SiH3SiH2 adsorbed on Mo(321) precovered with 7.2 Cl per nm², 1.11 nm² cell | rev-vdW-DF2 (remark: this method missed its lab check on clean surfaces; the layer rearranges into a higher form than its reference, and a lower one may exist; an adsorbate has partly split; an adsorbed state may be short-lived) | formation energy relative to SiH4(g) and H2(g): -1.73 eV | change in adsorbate binding energy from the clean surface (positive = weakened, negative = strengthened): 1.64 eV
interstitial Ga near the interface of amorphous SiO2 on amorphous InGaZnO4 (model 2), 0.9 Å into the amorphous InGaZnO4 from interface 2, bonded to 5 O at charge +3, bonded to 3 O + 1 Si at charge +1, Fermi level at the VBM of amorphous InGaZnO4, against α-Ga | hybrid DFT (HSE06) (remark: one site in one model; not converged with the cell's size; its depth differs with its charge; a hybrid's energy for a metal is a doubtful reference; not checked against measurements) | E_f (q = +2): -3.12 eV
CH2OH adsorbed on Ir(211) precovered with 1.6 (EtCp) per nm², 1.82 nm² cell | RPBE//rev-vdW-DF2 (remark: the same calculation in rev-vdW-DF2 missed its lab check on clean surfaces) | formation energy taking CH4(g), H2O(g) and H2(g) as reference states: 1.26 eV
SiHN(C(CH3)(NCH3))(CH3) adsorbed on the mixed Co/Si-terminated CoSi2(110) surface | RPBE//rev-vdW-DF2 (remark: the same calculation in rev-vdW-DF2 missed its lab check) | ΔE_form (ref. CH4(g), NH3(g), SiH4(g), H2(g)): 4.94 eV
CH2C(O)CHCCCH on Rh(100) | rev-vdW-DF2 (remark: this method missed its lab check) | formation energy taking CH4(g), H2O(g) and H2(g) as reference states: 5.83 eV
interstitial O in amorphous In-Ga-Zn oxide (In:Ga:Zn = 1:1:2), at a site where it rests at charge 0 as a peroxide ion, with O bonded to Ga at 1.93 Å, Zn at 2.04 Å, and O bonded to Ga at 1.89 Å, Zn at 1.97 Å, Fermi level at the conduction band minimum, against ½O2 | DD-PBE0 (remark: a learned potential made the glass; not checked against measurements, and a related check on crystals missed; one site in one model) | E_f (q = -2): -2.55 eV
single F-for-O substitution in an amorphous oxide with cation composition In:Ga:Zn = 2:2:1, O site originally coordinated by three In at 2.05, 2.13 and 2.16 Å, Fermi level at the CBM, relative to ½F2 and ½O2 | DD-PBE0 (remark: a learned potential made the glass; not checked against measurements; one site in one model; includes a lasting rearrangement of the glass) | E_f (q = -1): -0.75 eV
CH3N(CH3)CH2CH adsorbate on NiAl(100), Al-terminated | optB88-vdW//rev-vdW-DF2 (remark: the same calculation in rev-vdW-DF2 missed its lab check) | formation energy taking CH4(g), NH3(g) and H2(g) as reference states: 1.97 eV
interstitial C near the interface of SiO2 on 4H-SiC(1-100), 1.2 Å into the amorphous SiO2 from interface 2, bonded to 1 C + 3 Si at charge +2, bonded to 4 Si at charge -2, Fermi level at the VBM of 4H-SiC, against graphite | hybrid DFT (HSE06) (remark: one site in one model; includes a wider rearrangement of the stack; its rebonding leaves an atom further out short of a bond; the defect moves or rebonds away from this site; its depth differs with its charge; not checked against measurements) | E_f (q = +2): 1.22 eV
near-interfacial O_i defect in an a-Al2O3/a-SiO2 stack, 0.9 Å from interface 2 on the amorphous Al2O3 side, Fermi level at the a-Al2O3 VBM, O2 molecules as reference, 4 Al neighbours (q = +2), 4 Al neighbours (q = -2) | DFT (r2SCAN) (remark: one site in one model; the defect moves or rebonds away from this site; a charge may be bound only by the small cell; not checked against measurements) | E_f (q = -1): 1.40 eV
cyclo[CCCHCHCHCH] adsorbed on Si-terminated tetragonal WSi2(112) precovered with 14.5 Si per nm², slab cell with a surface area of 1.24 nm² | RPBE//rev-vdW-DF2 (remark: the same calculation in rev-vdW-DF2 missed its lab check on clean surfaces; the surface itself rearranges; an adsorbed state may be short-lived; the search may have missed a lower arrangement of the layer) | formation energy relative to CH4(g) and H2(g): 6.95 eV | change in adsorbate binding energy from the clean surface (positive = weakened, negative = strengthened): -0.79 eV
interstitial H near the interface of SiO2 on Si(001) (model 2), 1.1 Å into the Si from interface 1, bonded to 2 Si at charge +1, bonded to 1 Si at charge -1, Fermi level at the VBM of Si, against H2 molecules | DFT (r2SCAN) (remark: one site in one model; includes a wider rearrangement of the stack; not checked against measurements) | E_f (q = +1): 0.24 eV | E_f (q = 0): 0.80 eV
Ti(CH3)Cl2 adsorbed on Ti5Si3(0001) exposing both Si and Ti atoms | r2SCAN+rVV10//rev-vdW-DF2 (remark: the same calculation in rev-vdW-DF2 missed its lab check; run without spin, with rev-vdW-DF2's change with spin added; the program warned about an electronic state) | E_f (vs. Ti(s), CH4(g), HCl(g), H2(g)): -5.18 eV
Al(C2H5)2 adsorbed on RuAl(110) exposing both Al and Ru atoms | RPBE//rev-vdW-DF2 (remark: the same calculation in rev-vdW-DF2 missed its lab check) | E_form (ref. Al(s), CH4(g), H2(g)): 2.27 eV
Se on Si's site near the interface of pseudomorphic Si0.75Ge0.25 on Si(001), 2.0 Å into the Si from interface 1, at a site bonded to 4 Si, Fermi level at the VBM of Si0.75Ge0.25, against trigonal Se and Si | hybrid DFT (HSE06) (remark: one site in one model; not checked against measurements) | E_f (q = +2): 0.76 eV | E_f (q = +1): 1.04 eV | E_f (q = 0): 1.68 eV
near-interfacial O vacancy in the am-Al2O3/ZnO(11-20) heterostructure, depth 4.2 Å in a-Al2O3 from interface 1, 3-fold Al-coordinated site, EF = EV(ZnO), O2 molecule as reference | hybrid DFT (HSE06) (remark: one site in one model; not checked against measurements) | E_f (q = +1): 2.98 eV | E_f (q = 0): 6.49 eV
O interstitial near the interfaces of HfO2 on SiO2 on Si(001), 0.6 Å into the Si from interface 1, the upper (001) face of Si against SiO2, bonded to 2 Si at charge 0, bonded to 2 Si at charge -2, Fermi level at the VBM of Si, against O2 molecules | hybrid DFT (HSE06) (remark: one site in one model; its rebonding leaves an atom further out short of a bond; its depth differs with its charge; not checked against measurements) | E_f (q = -2): 0.39 eV
cyclo[CCHCHCHCH] adsorbed on Pt(111) | optB88-vdW//rev-vdW-DF2 (remark: the same calculation in rev-vdW-DF2 missed its lab check) | formation energy relative to CH4(g) and H2(g): 5.31 eV
SiCl2SiCl3 adsorbate on Mo5Si3(110), Si-terminated | RPBE//rev-vdW-DF2 (remark: the same calculation in rev-vdW-DF2 missed its lab check) | formation energy taking HCl(g), SiH4(g) and H2(g) as reference states: -3.31 eV
adsorbed H atom on the Si-terminated Mo3Si(110) surface precovered with 14.8 F atoms/nm², slab cell with a surface area of 1.35 nm² | RPBE//rev-vdW-DF2 (remark: the same calculation in rev-vdW-DF2 missed its lab check on clean surfaces; the surface itself rearranges; the layer rearranges into a lower form than its reference; may include a further rebuilding of the surface) | E_f [reference species: H2(g)]: -0.08 eV | change in adsorbate binding energy from the clean surface (positive = weakened, negative = strengthened): -0.14 eV
NH2 on Ru(0001) with 1.3 hfac nm⁻² preadsorbed, 1.59 nm² cell, hfac: hexafluoroacetylacetonate | RPBE//rev-vdW-DF2 (remark: the same calculation in rev-vdW-DF2 missed its lab check on clean surfaces) | formation energy relative to NH3(g) and H2(g): -0.14 eV
a-In-Ga-Zn-O (In:Ga:Zn = 5:1:6) containing an F_i defect, site where it relaxes to a fluoride ion in charge state -1, F coordinated to two Zn atoms at 1.95 and 1.97 Å, EF at the CBM, relative to ½F2 | HSE06 (relaxed in HSE06) (remark: a learned potential made the glass; not checked against measurements; one site in one model; includes a lasting rearrangement of the glass) | E_f (q = -1): -2.86 eV
CH2OH on the (101) face of Al/Cu-terminated θ-CuAl2 | r2SCAN+rVV10//rev-vdW-DF2 (remark: the same calculation in rev-vdW-DF2 missed its lab check) | formation energy taking CH4(g), H2O(g) and H2(g) as reference states: 1.01 eV
interstitial O near the interface of amorphous HfO2 on amorphous InGa3Zn2O8, 0.2 Å into the amorphous InGa3Zn2O8 from interface 1, bonded to 1 Hf + 1 O + 1 Zn at charge 0, bonded to 1 Hf + 1 In + 1 Zn at charge -2, Fermi level at the VBM of amorphous InGa3Zn2O8, against O2 molecules | HISS (remark: one site in one model; includes a wider rearrangement of the stack; the defect moves or rebonds away from this site; not converged with the cell's size; its depth differs with its charge; not checked against measurements) | E_f (q = -2): 5.95 eV
Ni(CH2CHCH2)Cp adsorbed on Ni/Si-terminated NiSi(111) precovered with 2.6 H per nm², slab cell with a surface area of 1.16 nm² | optB88-vdW//rev-vdW-DF2 (remark: the same calculation in rev-vdW-DF2 missed its lab check on clean surfaces) | formation energy against Ni(CH2CHCH2)Cp(g): -1.34 eV | change in adsorbate binding energy from the clean surface (positive = weakened, negative = strengthened): 0.70 eV
interstitial H near the amorphous SiO2/β-Ga2O3(-201) interface, 5.9 Å into the amorphous SiO2 from interface 2, bonded to 1 O at charge +1, bonded to 1 Si at charge -1, Fermi level at the VBM of β-Ga2O3, against H2 molecules | DFT (r2SCAN) (remark: one site in one model; includes a wider rearrangement of the stack; not converged with the cell's size; not checked against measurements) | E_f (q = -1): 3.07 eV
MoH2(cyclo[CCHCHCHCH])Cp adsorbed on Mo/Si-terminated tetragonal MoSi2(110) | rev-vdW-DF2 (remark: this method missed its lab check; an adsorbate's ring lies on the surface, and has nearly left its metal) | E_form (ref. Mo(s), CH4(g), H2(g)): 8.40 eV
substitutional Cl on the O site in amorphous Ga-Zn-O (Ga:Zn = 2:1), O position with first-shell Ga at 1.83, 1.84 Å and Zn at 2.02 Å in the undefected host, EF at the CB minimum, (1/2)Cl2 and (1/2)O2 as energy references | HISS (remark: a learned potential made the glass; not checked against measurements; one site in one model; includes a lasting rearrangement of the glass) | E_f (q = +1): 2.70 eV | E_f (q = -1): 2.23 eV
CH2CHCH on the Al/Ir-terminated (110) surface of IrAl at an initial Al(CH3) coverage of 5.9 nm⁻², slab cell with a surface area of 1.02 nm² | r2SCAN+rVV10//rev-vdW-DF2 (remark: the same calculation in rev-vdW-DF2 missed its lab check on clean surfaces) | formation energy relative to CH4(g) and H2(g): 4.42 eV | change in adsorbate binding energy from the clean surface (positive = weakened, negative = strengthened): 1.37 eV